monoclinic hafnium oxide, Si_Hf–C_O, charge +1, spin 1/2, on the O site with 4 Hf at a mean 2.20 Å, about C1 symmetry, nucleus: O with 3 Hf at 2.01 to 2.13 Å, 3.13 Å from the atom with the most spin; r2SCAN on HSE06 geometries (remark: this charge is never the stable one; in a test radical the isotropic part was over 25% off the all-electron value); isotropic ¹⁷O hyperfine coupling a -4.38 MHz; axial ¹⁷O hyperfine coupling b (A∥ = a + 2b) -2.15 MHz
Mo(321) with adsorbed Mo(OH); RPBE//rev-vdW-DF2 (remark: the same calculation in rev-vdW-DF2 missed its lab check; some starts fell apart, so it may be short-lived); formation energy (against Mo(s), H2O(g) and H2(g)) -0.64 eV
H2S on an AlN(10-10) slab terminated by one NH2 per top Al atom and one H per top N atom, coverage 1.08 per nm², intact; HSE06-D3//r2SCAN+rVV10 (remark: not checked against measurements; at best metastable, as a reacted form is lower in r2SCAN+rVV10); adsorption energy (negative if bound) -0.40 eV
hydrogenated amorphous silicon carbon nitride (SiCN:H) with 39 at.% H (model composition Si36N22C28H54), reaction Si-H + HF → Si-F + H2 of one molecule with one Si-H bond, at one 1.5 Å bond picked for a low product, with the attacked Si bonded to 1 H, 2 N and 1 C, and the leaving H to 1 Si; r2SCAN+rVV10 (remark: this method missed its lab check on reaction energies; the glass is a bond-switching model); free energy of reaction (each gas at 1 bar, with the by-product removed to the gas, 25 °C) -1.67 eV; free energy of reaction (each gas at 1 bar, with the by-product removed to the gas, 400 °C) -1.59 eV; free energy of reaction (each gas at 1 bar, with the by-product removed to the gas, 900 °C) -1.51 eV
β-Ga2O3 in C2/m, C on O's site next to Ti on Ga's site, charge +1, at a 3-fold site of O and a 6-fold site of Ga, Cs symmetry, atom: the defect's C, with 1 O, 2 Ga and 1 Ti as neighbours; RPBE at r2SCAN's lattice; single-atom (Einstein) wavenumber (stiffest axis, with all other atoms held) 732 cm-1
CoCp(CO)2 adsorbed on bare NiAl(110), coverage 1.08 per nm², intact; rev-vdW-DF2 (remark: the same calculation in r2SCAN+rVV10 missed its lab check); adsorption energy (negative if bound) -1.61 eV
gas-phase dissociation InMe2(iPr)⁺ → InMe2⁺ + iPr; ωB97M-V//ωB97X-D3(BJ) (remark: not checked against measurements); dissociation energy at 0 K 0.86 eV
SiH2I2 on Si-terminated hexagonal MoSi2(10-11); detailed balance with unit sticking on rev-vdW-DF2 (remark: this method missed its lab check on binding energies); log10 of the desorption rate constant in s⁻¹ (200 °C) 10.6; log10 of the desorption rate constant in s⁻¹ (300 °C) 11.6; log10 of the desorption rate constant in s⁻¹ (400 °C) 12.2
gaseous Ta(OH)2; r2SCAN-D4//PBE0-D3(BJ) (remark: a ground state's spin is unsure); energy of the quartet relative to the doublet -1.7 kJ/mol
initially bare Al(111), after adsorbing 10.9 Br per nm², removal of one surface atom as AlBr(g), 0.83 nm² cell; r2SCAN+rVV10 (remark: not checked against measurements; a rebuilt layer, which a real surface needn't reach; an upper bound); removal energy (at the easiest site found, with any ligands taken from the surface) 2.19 eV
amorphous Al2O3 surface bearing 7.2 OH groups per nm², reaction O-H* + Hf(NO3)4 → O-Hf(NO3)3* + HNO3, 1.11 nm² cell, gas at 10 Pa; transition-state theory on optB88-vdW//r2SCAN+rVV10 (remark: r2SCAN+rVV10 missed its lab check on sticking probabilities; includes a surface proton's move; one patch of a glass that a learned potential made; other bonds change too; the slab has a lower form); Arrhenius activation energy of the reaction from the adsorbed state (250 °C) 0.94 eV; log10 of the rate constant of the reaction from the adsorbed state in s⁻¹ (250 °C) 3.9
TiN (titanium nitride) in Fm-3m, glide on (110) with slip vector 1/2[1-10], under 3% compressive strain along the plane's normal, counting the work against that constant stress; RPBE on r2SCAN geometries (remark: not checked against measurements); unstable stacking fault energy (relaxed only along the normal) 1870 mJ/m²
amorphous SiO2 surface bearing 4.1 OH groups per nm², inhibitor layer of phenylphosphonic acid (bound by PhPO3H2 + OH* → PC6H6O3* + H2O), 1.45 nm² cell; optB88-vdW//r2SCAN+rVV10 (remark: r2SCAN+rVV10 missed its lab check on layers' densities and losses; one patch of a glass that a learned potential made; the slab has a lower form); reaction energy per added molecule (from 0 to 0.7 per nm²) -1.02 eV; reaction energy per added molecule (from 0.7 to 1.4 per nm²) -0.85 eV; reaction energy per added molecule (from 1.4 to 2.1 per nm²) -1.62 eV; reaction energy per added molecule (from 2.1 to 2.8 per nm²) -0.58 eV; reaction energy per added molecule (from 2.8 to 3.4 per nm²) -0.44 eV; reaction energy per added molecule (from 3.4 to 4.1 per nm²) -0.14 eV
O vacancy decorated with NH near the interface of amorphous HfO2 on amorphous InGa3Zn2O8, 0.2 Å into the amorphous HfO2 from interface 1; r2SCAN meta-GGA (remark: one site in one model; the glass itself may hold the carrier; the passivant doesn't stay bonded at the defect; includes a wider rearrangement of the stack; the same calculation in HSE06 missed its lab check); transition level above valence band of amorphous InGa3Zn2O8 (+3/0) 1.69 eV
Bi5HfLa3 in P63/mcm, r2SCAN structure; DFT (PBEsol) (remark: without dispersion, so weakly bound layers or chains may lie too far apart); product ρλ of resistivity and mean free path (constant mean free path, along a) 80.8 ×10⁻¹⁶ Ω m²; product ρλ of resistivity and mean free path (constant mean free path, along c) 20.4 ×10⁻¹⁶ Ω m²; product ρλ of resistivity and mean free path (constant mean free path, from the conductivity's mean over directions) 40.7 ×10⁻¹⁶ Ω m²
Cu self-diffusion along the Σ27 (115)[1-10] symmetric tilt grain boundary in fcc Cu; DFT (PBEsol) (remark: the same calculation in r2SCAN missed its lab check); migration barrier of the Cu vacancy (along [1-10]) 0.37 eV; migration barrier of the Cu vacancy (along [55-2]) 0.66 eV; migration barrier of the Cu self-interstitial (along [1-10]) 0.35 eV
Mo-site vacancy in a freestanding two-dimensional MoSi2N4 monolayer; HSE06 hybrid DFT (remark: such values missed their lab check); transition level above valence band (0/-1) 1.19 eV; transition level below conduction band (0/-1) 1.09 eV; transition level relative to the vacuum level (0/-1) -4.61 eV; transition level above valence band (-1/-2) 2.09 eV; transition level below conduction band (-1/-2) 0.19 eV; transition level relative to the vacuum level (-1/-2) -3.71 eV
(NH2 + H)/Si(100)-(2×1) with one pair on every dimer and all pairs oriented alike along the row, band of the Si-N stretch of NH2 bonded to Si (mixed with the motion of the slab's own bonds; 4 modes per cell), 1.2 nm² cell; DFT (PBEsol) (remark: not checked against measurements; rough, from few k-points); infrared intensity (per cell, summed over both in-plane directions) 120 km/mol
solid Ga(acac)(Me)2, molecular crystal, space group P-1, 2 formula units per primitive cell, hypothetical packing copied from the In analogue; r2SCAN+rVV10//rev-vdW-DF2 (remark: the same calculation in rev-vdW-DF2 missed its lab check on differences between like compounds; melting and decomposition are ignored); log10 of the vapor pressure in Pa (-50 °C) -2.4; log10 of the vapor pressure in Pa (0 °C) 1.0; log10 of the vapor pressure in Pa (25 °C) 2.3; log10 of the vapor pressure in Pa (50 °C) 3.4; sublimation temperature at a vapor pressure of 1 Torr 295 K
*CHC(C)CHCHC → *CHCHC + *CHCC on the Si-terminated (111) facet of NiSi2; harmonic transition-state theory on rev-vdW-DF2 (remark: this method missed its lab check on barriers; the surface itself rearranges); log10 of the forward rate constant in s⁻¹ (200 °C) 2.7; log10 of the forward rate constant in s⁻¹ (300 °C) 4.5; log10 of the forward rate constant in s⁻¹ (400 °C) 5.8; log10 of the backward rate constant in s⁻¹ (300 °C, per site at unit coverages) 8.6
interstitial H in amorphous In-Ga-Zn oxide (In:Ga:Zn = 2:1:1), charge -1, with H bonded to In at 1.74 Å, and 2.52 Å from the nearest O; r2SCAN meta-GGA (remark: a learned potential made the glass; this method's wavenumbers just missed their lab check); highest harmonic wavenumber of H 1704 cm-1; Bader charge of H -0.38 e
gas-phase reaction CH2F2 → CHF2 + H; r2SCAN-D4//PBE0-D3(BJ) (remark: not checked against measurements); reaction enthalpy at 298 K 399.9 kJ/mol
second transition state in the aqueous cleavage of the Si-N bond of Si(NH2)3-NH2 (a cluster model of silicon nitride) by acetic acid, 3 further explicit waters, etchant at 1 mol/L, associative path; at this point: Si-N breaks; B3LYP-D4/C-PCM; Si-N distance (bond to the leaving group) 2.738 Å; magnitude of the imaginary frequency 76 cm-1
non-polar orthorhombic (Pbcn) HfO2 with uncompensated vacancies on 1.56% of the O sites, clamped to the polar phase's (001) plane at -2% biaxial strain, in its own lowest orientation, Hf32O63 cell; r2SCAN meta-GGA (remark: not checked against measurements); energy relative to the polar Pca21 film 3.1 meV per formula unit